Calculated properties

amorphous SiO₂ with a surface F coverage of 4.1 nm⁻², etch step (*O)SiF3 + HF(g) + NH3(g) → *OH + NH3(g) + SiF4(g) (HF breaking the last Si-O back bond, with NH3 as the proton's relay; once the site has reacted with 1 HF), at the Si that starts bonded to F at 1.56, F at 1.57, F at 1.57 and O at 1.61 Å, whose 1.61 Å bond breaks, 1.45 nm² cell / rev-vdW-DF2//r2SCAN+rVV10 (remark: not checked against measurements; a lower adsorbed state, with the proton already passed, may exist; one patch of a glass that a learned potential made; one site of one small amorphous model; the surface is metastable, as it has a lower form) / co-adsorption energy of both molecules before reaction (negative if bound) -1.25 eV
Si(111), with one H on each top Si atom, etch step (*Si)GeF3 + HF(g) + H2O(g) → *SiH + GeF4(g) + H2O(g) (HF breaking the last Ge-Si back bond, with H2O as the proton's relay), 1.15 nm² cell / r2SCAN+rVV10 (remark: not checked against measurements) / co-adsorption energy of both molecules before reaction (negative if bound) -0.99 eV / reaction energy (from the separated reactants to the separated products) 0.31 eV / reaction energy (from the separated reactants to the adsorbed products, before desorption) -0.46 eV / desorption energy of both gaseous products 0.77 eV